According to DFT (r2SCAN), Co2NbAl (space group I4/mmm) has a heat of formation of -0.40 eV/atom.
At the DFT (r2SCAN) level, Mg6SbPN2 (space group P4/mmm) shows a heat of formation of -0.81 eV/atom.
At the hybrid DFT (HSE06) level, chalcopyrite ZnGeAs2 shows a heat of formation of -0.23 eV/atom. Experimentally, ZnGeAs2 (I-42d) has a formation enthalpy of -73.2 kJ/mol.
According to DFT (r2SCAN), Gd3InO6 (space group R-3) has a heat of formation of -3.26 eV/atom.
According to r2SCAN+rVV10, Na3VSe4 (space group P212121) has a heat of formation of -1.07 eV/atom.
At the DFT (r2SCAN) level, Th2Pd6Be (space group Fm-3m) shows a heat of formation of -0.78 eV/atom.
At the DFT (r2SCAN) level, SrCa2CdO4 (space group R-3m) shows a heat of formation of -2.65 eV/atom.
According to DFT (r2SCAN), Li3InV2O8 (space group C2/m) has a heat of formation of -2.42 eV/atom.
At the DFT (r2SCAN) level, Ca15Rh(O2)16 (space group I4/mmm) shows a heat of formation of -1.92 eV/atom.
According to r2SCAN+rVV10, Ac2OsN3 (space group Immm) has a heat of formation of -1.02 eV/atom.
At the DFT (r2SCAN) level, CaPbCu6Al8O24 (space group Pm-3) shows a heat of formation of -2.11 eV/atom.
At the r2SCAN+rVV10 level, AgAlSiTe4 (space group I-4) shows a heat of formation of -0.27 eV/atom.
At the r2SCAN+U level, spinel ZnCo2O4 shows a heat of formation of -1.44 eV/atom.
At the DFT (r2SCAN) level, V5Ge3 (space group I4/mcm) shows a heat of formation of -0.42 eV/atom. In the lab, it shows a formation enthalpy of -331.8 kJ/mol, or -0.4299 eV/atom (tetragonal, 298 K).
At the r2SCAN+rVV10 level, BiCu6Mg4SbO12 (space group P-31m) shows a heat of formation of -1.62 eV/atom.
At the r2SCAN+rVV10 level, ordered K2Hg0.75Cd0.25Te (space group P4mm) (spin-unpolarized) shows a heat of formation of -0.86 eV/atom.
According to DFT (r2SCAN), AgAu2 (space group P-3m1) has a heat of formation of -0.04 eV/atom.
At the r2SCANh level, Mg16ReSb7N24 (space group Pm) shows a heat of formation of -0.53 eV/atom.
According to HSE06+D3, CaIn2P2 (space group P-6m2) has a heat of formation of -0.66 eV/atom.
At the DFT (r2SCAN) level, Tl9GaTi3O12 (space group Pm) shows a heat of formation of -1.80 eV/atom.
According to r2SCAN+rVV10, MgCd3Te4 (space group P-43m) has a heat of formation of -0.65 eV/atom.
According to DFT (r2SCAN), Ta3Ru2P2 (space group I4/mmm) (spin-unpolarized) has a heat of formation of -0.51 eV/atom.
According to HSEsol, Zn2SiS4 (space group C2221) has a heat of formation of -0.82 eV/atom.
At the DFT (r2SCAN) level, NbSiP (space group C2/m) shows a heat of formation of -0.48 eV/atom.
At the DFT (r2SCAN) level, Ac3Si6N11 (space group Pmmn) shows a heat of formation of -1.48 eV/atom.
According to DFT (r2SCAN), NbBBi (space group Cmcm) has a heat of formation of -0.32 eV/atom.
At the DFT (r2SCAN) level, coesite (SiO2) shows a heat of formation of -3.00 eV/atom. Measurements on it find a formation enthalpy of -906.31 kJ/mol (coesite, 298 K).
At the DFT (PBEsol) level, Sr3MgOs2Si3 (space group P4/nmm) shows a heat of formation of -0.40 eV/atom.
According to r2SCAN+rVV10, Nb4In2C3 (space group P-3m1) has a heat of formation of -0.56 eV/atom.
According to r2SCAN+rVV10, RbGaC9Te2 (space group Pmna) has a heat of formation of -0.21 eV/atom.
At the DFT (r2SCAN) level, La4Ge2N (space group I4/mmm) shows a heat of formation of -1.03 eV/atom.
According to DFT (r2SCAN), Ge3Sb2O9 (space group P63/m) has a heat of formation of -1.65 eV/atom.